DFT results

When an O vacancy with added 2 F near the interface of amorphous Al2O3 on SnO(001) (2.7 Å into the SnO from interface 1) is calculated with HISS (remark: one site in one model; shallow levels aren't counted; its depth differs with its charge), the stable charge across the gap of SnO is 0.00 e.